Computed values

When YZr2Zn2 [Cmcm] is calculated with r2SCAN meta-GGA, the real relative permittivity (n² − k²) at 633 nm is 2.7 and the optical dielectric constant (imaginary part, 633 nm) is 23.
We ran r2SCAN meta-GGA on hexagonal Hf3Zr3GeSb2 [P-62m, no. 189] and found that its real relative permittivity (n² − k²) at 633 nm is -1.5 and its optical dielectric constant (imaginary part, 633 nm) is 29.
We ran r2SCAN meta-GGA on tetragonal lanthanum copper aluminum silicide LaCu2Al4Si [P4/nmm, no. 129] and found that its real relative permittivity (n² − k²) at 633 nm is 3.9 and its optical dielectric constant (imaginary part, 633 nm) is 20.
We ran r2SCAN meta-GGA on orthorhombic palladium platinum germanide PdPtGe2 [Pmc2_1, no. 26] and found that its real relative permittivity (n² − k²) at 633 nm is 5.1 and its optical dielectric constant (imaginary part, 633 nm) is 22.
We ran r2SCAN meta-GGA on orthorhombic SbAs3 [Pmmn, no. 59] and found that its real relative permittivity (n² − k²) at 633 nm is 3.1 and its optical dielectric constant (imaginary part, 633 nm) is 23.
We ran r2SCAN meta-GGA on monoclinic La-Pd-Ga compound La3Pd7Ga4 [C2/m, no. 12] and found that its real relative permittivity (n² − k²) at 633 nm is -0.87 and its optical dielectric constant (imaginary part, 633 nm) is 16.
When V5Pt [C2/m] is calculated with r2SCAN meta-GGA, the real relative permittivity (n² − k²) at 633 nm is -7.0 and the optical dielectric constant (imaginary part, 633 nm) is 28.
We ran r2SCAN meta-GGA on tetragonal Ba-Ni-Rh-Sn compound Ba2NiRh3Sn4 [P-4m2, no. 115] and found that its real relative permittivity (n² − k²) at 633 nm is -6.2 and its optical dielectric constant (imaginary part, 633 nm) is 13.
When hexagonal platinum germanide Pt2Ge3 [P6_3/mmc, no. 194] is calculated with r2SCAN meta-GGA, the real relative permittivity (n² − k²) at 633 nm is -4.9 and the optical dielectric constant (imaginary part, 633 nm) is 26.
When monoclinic dysprosium scandium sulfide Dy3Sc2S7 [C2/m, no. 12] is calculated with r2SCAN meta-GGA, the real relative permittivity (n² − k²) at 633 nm is 5.0 and the optical dielectric constant (imaginary part, 633 nm) is 0.67.
When tetragonal platinum germanide Pt3Ge [I4/mcm, no. 140] is calculated with r2SCAN meta-GGA, the real relative permittivity (n² − k²) at 633 nm is 6.5 and the optical dielectric constant (imaginary part, 633 nm) is 32.
When tetragonal Sr-Au-In compound Sr2AuIn8 [P4/mmm, no. 123] is calculated with r2SCAN meta-GGA, the real relative permittivity (n² − k²) at 633 nm is -21 and the optical dielectric constant (imaginary part, 633 nm) is 18.
We ran r2SCAN meta-GGA on hexagonal Ir-Zn-Ga compound IrZn2Ga [P6_3/mmc, no. 194] and found that its real relative permittivity (n² − k²) at 633 nm is 1.6 and its optical dielectric constant (imaginary part, 633 nm) is 12.
When monoclinic Y-Ni-Sn compound Y3Ni2Sn4 [C2/m, no. 12] is calculated with r2SCAN meta-GGA, the real relative permittivity (n² − k²) at 633 nm is 6.4 and the optical dielectric constant (imaginary part, 633 nm) is 14.
When monoclinic Ca-Mg-Ir compound Ca4MgIr [C2/c, no. 15] is calculated with r2SCAN meta-GGA, the real relative permittivity (n² − k²) at 633 nm is -7.7 and the optical dielectric constant (imaginary part, 633 nm) is 7.8.
We ran r2SCAN meta-GGA on orthorhombic Ti6C4Sb [Cmcm, no. 63] and found that its real relative permittivity (n² − k²) at 633 nm is 6.3 and its optical dielectric constant (imaginary part, 633 nm) is 18.